BiCO3 in R-3m
functional: r2SCAN+rVV10
electron affinity of the monolayer: 2.77 eV
single-layer thickness (outermost atoms, center to center): 3.08 Å
layer strain upon isolation from the bulk: -0.4 %
bulk layer spacing d: 6.02 Å
shortest interlayer contact distance d_min: 3.06 Å

BiAgO2 in P2_1/m
functional: r2SCAN+rVV10
electron affinity of the monolayer: 2.64 eV
single-layer thickness (outermost atoms, center to center): 3.57 Å
bulk layer spacing d: 5.70 Å
shortest interlayer contact distance d_min: 3.31 Å

GdSeI in Pmmn
functional: r2SCAN+rVV10
electron affinity of the monolayer: 4.12 eV
single-layer thickness (outermost atoms, center to center): 6.74 Å
bulk layer spacing d: 8.87 Å
shortest interlayer contact distance d_min: 4.19 Å

CrSn2F6 in P-1
functional: r2SCAN+U+rVV10
electron affinity of the monolayer: 2.09 eV
single-layer thickness (outermost atoms, center to center): 3.46 Å
bulk layer spacing d: 5.63 Å
shortest interlayer contact distance d_min: 2.69 Å

PbC12N4H10Cl2 in P-1
functional: r2SCAN+rVV10
electron affinity of the monolayer: 4.29 eV
single-layer thickness (outermost atoms, center to center): 4.55 Å
bulk layer spacing d: 5.54 Å
shortest interlayer contact distance d_min: 2.52 Å

CrSAt in Pmmn
functional: r2SCAN+rVV10
electron affinity of the monolayer: 4.75 eV
M_tot (monolayer): 3 μB per formula unit
single-layer thickness (outermost atoms, center to center): 6.13 Å
bulk layer spacing d: 9.08 Å
shortest interlayer contact distance d_min: 4.22 Å

NaZn2(SO3)2(OH)·H2O in P-1
functional: r2SCAN+rVV10
electron affinity of the monolayer: 0.86 eV
single-layer thickness (outermost atoms, center to center): 7.45 Å
bulk layer spacing d: 6.66 Å
shortest interlayer contact distance d_min: 1.75 Å

MnTeS4 in P2/m
functional: r2SCAN+rVV10
electron affinity of the monolayer: 5.33 eV
single-layer thickness (outermost atoms, center to center): 2.88 Å
layer strain upon isolation from the bulk: -0.3 %
bulk layer spacing d: 5.66 Å
shortest interlayer contact distance d_min: 3.44 Å

BiYbCl6 in C2
functional: r2SCAN+rVV10
electron affinity of the monolayer: 7.56 eV
single-layer thickness (outermost atoms, center to center): 3.01 Å
bulk layer spacing d: 5.90 Å
shortest interlayer contact distance d_min: 3.60 Å

BiGaCl in P-1
functional: r2SCAN+rVV10
electron affinity of the monolayer: 3.81 eV
single-layer thickness (outermost atoms, center to center): 3.44 Å
bulk layer spacing d: 4.89 Å
shortest interlayer contact distance d_min: 3.19 Å

AcSAt in R-3m
functional: r2SCAN+rVV10
electron affinity of the monolayer: 3.20 eV
single-layer thickness (outermost atoms, center to center): 8.09 Å
layer strain upon isolation from the bulk: 0.0 %
bulk layer spacing d: 11.38 Å
shortest interlayer contact distance d_min: 4.34 Å

HfLi2I6 in R-3
functional: r2SCAN+rVV10
electron affinity of the monolayer: 4.01 eV
single-layer thickness (outermost atoms, center to center): 3.33 Å
layer strain upon isolation from the bulk: 0.2 %
bulk layer spacing d: 6.79 Å
shortest interlayer contact distance d_min: 4.17 Å

ZrGeTeSe3 in Cmc2_1
functional: r2SCAN+rVV10
electron affinity of the monolayer: 3.95 eV
single-layer thickness (outermost atoms, center to center): 7.06 Å
bulk layer spacing d: 8.08 Å
shortest interlayer contact distance d_min: 3.87 Å

IrMn2S6 in P-1
functional: r2SCAN+rVV10
electron affinity of the monolayer: 5.58 eV
single-layer thickness (outermost atoms, center to center): 2.83 Å
bulk layer spacing d: 5.75 Å
shortest interlayer contact distance d_min: 3.59 Å

NaAg2OsBr8 in P2/m
functional: r2SCAN+rVV10
electron affinity of the monolayer: 6.27 eV
single-layer thickness (outermost atoms, center to center): 3.26 Å
bulk layer spacing d: 5.91 Å
shortest interlayer contact distance d_min: 3.57 Å

SiTe in C2
functional: r2SCAN+rVV10
electron affinity of the monolayer: 3.65 eV
single-layer thickness (outermost atoms, center to center): 4.00 Å
bulk layer spacing d: 7.06 Å
shortest interlayer contact distance d_min: 3.94 Å

In2Zn3Cl8 in C2/m
functional: r2SCAN+rVV10
electron affinity of the monolayer: 1.92 eV
single-layer thickness (outermost atoms, center to center): 6.51 Å
bulk layer spacing d: 6.89 Å
shortest interlayer contact distance d_min: 3.38 Å

ZnPSeS2 in C2/m
functional: r2SCAN+rVV10
electron affinity of the monolayer: 3.70 eV
single-layer thickness (outermost atoms, center to center): 3.44 Å
layer strain upon isolation from the bulk: 0.0 %
bulk layer spacing d: 6.62 Å
shortest interlayer contact distance d_min: 3.82 Å

Fe3Sb2O4Br4 in Cmce
functional: r2SCAN+U+rVV10
electron affinity of the monolayer: 3.86 eV
single-layer thickness (outermost atoms, center to center): 4.08 Å
bulk layer spacing d: 6.16 Å
shortest interlayer contact distance d_min: 3.56 Å

CuAsO4 in C2/m
functional: r2SCAN+rVV10
electron affinity of the monolayer: 7.39 eV
single-layer thickness (outermost atoms, center to center): 2.27 Å
bulk layer spacing d: 4.65 Å
shortest interlayer contact distance d_min: 2.91 Å

In2UI4Cl2 in C2/m
functional: r2SCAN+rVV10
electron affinity of the monolayer: 4.60 eV
M_tot (monolayer): 2 μB per formula unit
single-layer thickness (outermost atoms, center to center): 3.78 Å
bulk layer spacing d: 6.32 Å
shortest interlayer contact distance d_min: 3.44 Å

AlAuS2 in Cmme
functional: r2SCAN+rVV10
electron affinity of the monolayer: 3.17 eV
single-layer thickness (outermost atoms, center to center): 2.55 Å
bulk layer spacing d: 4.24 Å
shortest interlayer contact distance d_min: 3.25 Å

Mn2Cl3F in C2/m
functional: r2SCAN+U+rVV10
electron affinity of the monolayer: 3.10 eV
single-layer thickness (outermost atoms, center to center): 3.76 Å
bulk layer spacing d: 6.24 Å
shortest interlayer contact distance d_min: 3.51 Å

Ag2TeBr6 in R-3
functional: r2SCAN+rVV10
electron affinity of the monolayer: 4.38 eV
single-layer thickness (outermost atoms, center to center): 3.18 Å
layer strain upon isolation from the bulk: 0.0 %
bulk layer spacing d: 6.15 Å
shortest interlayer contact distance d_min: 3.77 Å

CeK2I6 in R-3
functional: r2SCAN+rVV10
electron affinity of the monolayer: 5.67 eV
single-layer thickness (outermost atoms, center to center): 3.50 Å
layer strain upon isolation from the bulk: -0.7 %
bulk layer spacing d: 6.60 Å
shortest interlayer contact distance d_min: 4.06 Å

ZrOF2 in Pca2_1
functional: r2SCAN+rVV10
electron affinity of the monolayer: 3.41 eV
single-layer thickness (outermost atoms, center to center): 5.03 Å
layer strain upon isolation from the bulk: 0.0 %
bulk layer spacing d: 7.44 Å
shortest interlayer contact distance d_min: 2.78 Å

HfP2S6 in R3
functional: r2SCAN+rVV10
electron affinity of the monolayer: 4.29 eV
single-layer thickness (outermost atoms, center to center): 3.30 Å
layer strain upon isolation from the bulk: 0.3 %
bulk layer spacing d: 6.46 Å
shortest interlayer contact distance d_min: 3.72 Å

SnI2 in P6_3mc
functional: r2SCAN+rVV10
electron affinity of the monolayer: 3.67 eV
single-layer thickness (outermost atoms, center to center): 3.74 Å
layer strain upon isolation from the bulk: 0.0 %
bulk layer spacing d: 7.05 Å
shortest interlayer contact distance d_min: 4.21 Å

TaNaOCl4 in C2
functional: r2SCAN+rVV10
electron affinity of the monolayer: 4.92 eV
single-layer thickness (outermost atoms, center to center): 3.64 Å
bulk layer spacing d: 5.94 Å
shortest interlayer contact distance d_min: 3.61 Å

TaCoS4 in Pmn2_1
functional: r2SCAN+rVV10
electron affinity of the monolayer: 5.63 eV
single-layer thickness (outermost atoms, center to center): 3.10 Å
layer strain upon isolation from the bulk: 0.0 %
bulk layer spacing d: 5.83 Å
shortest interlayer contact distance d_min: 3.49 Å

CrS2 in P6_3/mmc
functional: r2SCAN+rVV10
electron affinity of the monolayer: 5.55 eV
single-layer thickness (outermost atoms, center to center): 2.91 Å
layer strain upon isolation from the bulk: -0.2 %
bulk layer spacing d: 6.08 Å
shortest interlayer contact distance d_min: 3.64 Å

SnGeO3 in R-3
functional: r2SCAN+rVV10
electron affinity of the monolayer: 1.75 eV
single-layer thickness (outermost atoms, center to center): 4.41 Å
layer strain upon isolation from the bulk: 0.0 %
bulk layer spacing d: 6.95 Å
shortest interlayer contact distance d_min: 3.82 Å